At the PW91 level, a sheet of ScSbSe2Te (remark: doubtful) shows an ionization potential of 4.82 eV.
At the r²SCAN level, a free-standing 2D crystal of stannic selenide (with the lattice vectors of SnS₂) shows an ionization potential of 5.89 eV.
At the PBEsol level, a sheet of Bi2Te3 shows an ionization potential of 5.34 eV.
At the PBE level, a sheet of WMoS4 shows an ionization potential of 5.81 eV.
According to PBEsol, a free-standing 2D crystal of MoSSe (in-plane εxx = εyy = +1%) (remark: doubtful) has an ionization potential of 5.51 eV.
According to HSE06, a free-standing 2D crystal of indium(II) selenide has an ionization potential of 5.85 eV.
According to r²SCAN, a free-standing 2D crystal of tungsten(IV) telluride (in-plane εxx = εyy = -1%) has an ionization potential of 4.83 eV.
At the HSE06 level, a sheet of SbAlSeTe2 (remark: doubtful) shows an ionization potential of 4.71 eV.
At the PBEsol level, a free-standing 2D crystal of platinum(IV) selenide (in-plane εxx = εyy = -1.5%) shows an ionization potential of 5.59 eV.
According to rev-vdW-DF2, a free-standing 2D crystal of GeSc₂Se₂Te₂ (remark: doubtful) has an ionization potential of 5.45 eV.
At the PBEsol level, a free-standing 2D crystal of CaSn₃O₄ (remark: doubtful) shows an ionization potential of 3.70 eV.
According to MS2, a sheet of VS2 has an ionization potential of 6.20 eV.
According to PBEsol, a free-standing 2D crystal of Al₂SeS has an ionization potential of 6.04 eV.
At the PBEsol level, a free-standing 2D crystal of HgGeI₄ shows an ionization potential of 5.84 eV.
At the PBEsol level, a free-standing 2D crystal of WMoSe₄ (in-plane εxx = εyy = +1%) shows an ionization potential of 5.29 eV.
At the PBEsol+D3(BJ) level, a free-standing 2D crystal of diarsenic trioxide shows an ionization potential of 6.19 eV.
According to LDA, a sheet of WMoTe4 has an ionization potential of 5.07 eV.
According to LDA, a sheet of CaCl2 (-1.5% uniaxial strain in its plane, at right angles to a shortest lattice vector) has an ionization potential of 8.28 eV.
At the PBE level, a sheet of CdMnCl4 (+2% uniaxial strain in its plane, at right angles to a shortest lattice vector, other dimensions held) shows an ionization potential of 6.50 eV.
At the LDA level, a free-standing 2D crystal of InGaSe₃ (remark: doubtful) shows an ionization potential of 6.38 eV.
According to r²SCAN, a free-standing 2D crystal of Sb₂Ge₃O₉ (+0.5% in-plane uniaxial strain perpendicular to the shortest lattice vector) has an ionization potential of 6.69 eV.
At the HSE06@PBE level, a free-standing 2D crystal of CdZnF₄ (uniaxial strain εxx = +2.4%, x ∥ shortest lattice vector) shows an ionization potential of 10.61 eV.
According to HSE06, a free-standing 2D crystal of HfZrSnSe₆ has an ionization potential of 6.38 eV.
At the PBEsol level, a sheet of GeBiSbTe4 (+3% uniaxial strain along a shortest lattice vector, other dimensions held) (remark: doubtful) shows an ionization potential of 4.68 eV.
At the PBE+D3 level, a free-standing 2D crystal of bismuth tellurium chloride (+1.6% uniaxial strain along the shortest lattice vector, other dimensions fixed) (remark: doubtful) shows an ionization potential of 6.02 eV.
At the rSCAN level, a sheet of VReS2Se2 (remark: doubtful) shows an ionization potential of 5.97 eV.
According to PBE, a free-standing 2D crystal of nickel difluoride (remark: doubtful) has an ionization potential of 7.17 eV.
According to PBE+D3, a free-standing 2D crystal of H₂ZnO₂ (in-plane εxx = εyy = +0.5%) has an ionization potential of 4.12 eV.
According to PBEsol, a sheet of GaS (+3.6% biaxial strain in its plane) has an ionization potential of 6.02 eV.
At the LDA level, a free-standing 2D crystal of In₃TeSeS shows an ionization potential of 5.94 eV.
At the WC level, a free-standing 2D crystal of palladium(II) selenite shows an ionization potential of 5.15 eV.
According to HSE06@PBE, a free-standing 2D crystal of HfZrS₄ has an ionization potential of 6.88 eV.